{"compound": "fluorinated bixbyite Y₂O₃(111) at a bridging F coverage of 3.1 nm⁻²", "system": "surface F atom (bonded to 3 Y; level with the surface's top heavy atom)", "method": "r²SCAN ΔSCF on r²SCAN+rVV10 geometries", "remark": "its lab check passed, but had no case like this", "F 1s XPS binding energy on the vacuum scale with single-line experimental calibration [eV]": 689.05}
{"compound": "short-circuited MoSi₂(001)/HfO₂(001)/MoSi₂(001) capacitor with a ferroelectric Pca2_1 film and Si-terminated electrodes", "system": "8 cation planes thick, tetragonal MoSi2 strained to fit the film, abrupt single-domain model, polarization counted from cubic fluorite, at the interface that the polarization points away from", "method": "r²SCAN+rVV10", "remark": "not checked against measurements", "film–electrode spacing, measured from the outermost cations to the first electrode plane [Å]": 2.71, "rumpling of the electrode's first atomic plane [Å]": 0.32, "Bader charge per unit area of the electrode half nearer the interface [e/nm²]": 4.65, "mean O Bader charge (outermost O sites of the film) [e]": -1.50, "height of the film's outermost O atom relative to its last cation plane [Å]": 1.72}
{"compound": "acid hydrolysis of the Si–N bond of Si(NH₂)₂-NH in the Si(NH₂)₂NH(SiH₂NH)₂ ring (silicon nitride cluster model) with H₃O⁺ in aqueous solution", "system": "3 additional explicit H₂O, etchant at 1 mol L⁻¹, associative reaction path", "method": "ωB97M-V/C-PCM//B3LYP-D4", "remark": "this method missed its lab check; probably overstates the barrier, as another protonated group would leave first; another path, with a much lower barrier, may be taken instead; ωB97M-V's Si-N barriers are far below those from measured etch rates", "Gibbs free energy barrier at 25 °C (largest rise from the reactants or any preceding minimum) [kJ/mol]": 67.8, "log10 of the reaction rate per bond in 1/s from the Eyring equation at 25 °C with 1 M etchant": 0.9}
{"compound": "dissociative ionization of gas-phase WCl₅(NCO) by electron impact to give WCl₄(NCO)⁺ + Cl + 2e⁻", "method": "PBE0-D3(BJ)//ωB97X-D3(BJ)", "remark": "not checked against measurements", "Eth (thermochemical, 0 K) [eV]": 10.57}
{"compound": "slab model of the tetragonal ZrO₂ (100) surface (P42/nmc, free-standing, 3 cation layers)", "system": "clean slab, indexed to a 3.6 × 3.6 × 5.2 Å bulk cell", "method": "HSE06 on r²SCAN+rVV10 geometries", "remark": "not checked against measurements; the film left that phase as it relaxed, and what it became depends on the search", "surface excess energy per unit area relative to the parent crystal, averaged over both sides [J/m^2]": 1.229, "E_rel (reference: bulk monoclinic P21/c) [meV per cation]": 1051.8, "magnitude of the vacuum-level offset between the two faces [eV]": 0.09}
{"compound": "Os", "space_group": "P6₃/mmc, hexagonal", "system": "γ-line for a rigid shift of 1/3[1̄21̄0] on the (101̄0) plane, 3% tensile strain normal to the plane, including the work done against the constant normal stress", "method": "PBEsol on r²SCAN geometries", "remark": "not checked against measurements", "unstable stacking fault energy γ_usf with relaxation only normal to the slip plane [mJ/m²]": 1149}
{"compound": "clean RuAl(110)", "system": "C atom (bonded to 2 H and 2 C) of intact adsorbed EtCOOH, at a coverage of 1.00/nm²", "method": "r²SCAN ΔSCF on r²SCAN+rVV10 geometries", "remark": "not checked against measurements", "core-level C 1s binding-energy shift (relative to C bonded to 2 H and 2 C in gaseous EtCOOH, after adding the adsorbate-free surface's work function) [eV]": -1.60, "initial-state part of the C 1s shift (relative to C bonded to 2 H and 2 C in gaseous EtCOOH, after adding the adsorbate-free surface's work function) [eV]": 0.58, "final-state (screening) part of the C 1s shift (relative to C bonded to 2 H and 2 C in gaseous EtCOOH, after adding the adsorbate-free surface's work function) [eV]": -2.18}
{"compound": "[CrF₂(OH)₃(H₂O)]²⁻ in aqueous solution", "system": "geometry: octahedral, multiplicity: 4", "method": "ωB97M-V/SMD//B3LYP-D4 with no outer waters", "partial charge on Cr from IAO population analysis [e]": 1.54, "average F ligand charge (IAO) [e]": -0.77, "IAO group charge averaged over the hydroxide ligands [e]": -0.70, "IAO-derived charge of the aquo ligand [e]": 0.10, "intrinsic atomic orbital (IAO) charge of the most positive hydrogen [e]": 0.423, "electron spin population at the chromium centre": 2.87}
{"compound": "gas-phase dissociative ionization e⁻ + Si(CH2SiMe3)(OMe)3 → Si(OMe)3⁺ + CH2SiMe3 + 2 e⁻", "method": "B2GP-PLYP-D3(BJ)//ωB97X-D3(BJ)", "remark": "not checked against measurements", "Eth (thermochemical, 0 K) [eV]": 10.14}
{"compound": "am-InGaZnO₄", "system": "O atom (bonded to 1 In, 2 Ga and 1 Zn; 2.67 Å from the defect) at an O vacancy holding two H (charge +2; as one H on metal and a hydroxyl; the missing O was bonded to 1 In, 1 Ga and 1 Zn; nearest metals Zn at 1.9 Å, Ga at 2.0 Å, In at 2.5 Å, Ga at 2.7 Å and Ga at 3.1 Å)", "method": "DFT-r2SCAN", "remark": "not checked against measurements; a learned potential made the glass; without the cell's charged background, about 0.2 eV higher per unit of positive charge; with the core hole its sign may differ", "O 1s BE shift (initial state only) vs. mean O BE of the defect-free film [eV]": -0.06, "initial-state O 1s core-level shift (CLS) from the same atom's binding energy in the pristine structure [eV]": 0.15}
{"compound": "single gas-phase pair of neutral Ni and Rb atoms", "system": "lowest-energy state found, zero impact parameter, as a function of c.m. collision energy", "method": "scalar-relativistic MP2", "remark": "not checked against measurements", "closest-approach distance at 30 eV [Å]": 1.249, "closest-approach distance at 100 eV [Å]": 1.007, "closest-approach distance at 300 eV [Å]": 0.800, "closest-approach distance at 1000 eV [Å]": 0.588, "closest-approach distance at 3000 eV [Å]": 0.4083}
{"compound": "gas-phase dissociative electron attachment e⁻ + BCl2(acac) → BCl2 + acac⁻", "system": "acac: acetylacetonato", "method": "PBE0-D3(BJ)//ωB97X-D3(BJ)", "remark": "not checked against measurements", "Eth (thermochemical, 0 K) [eV]": 2.95}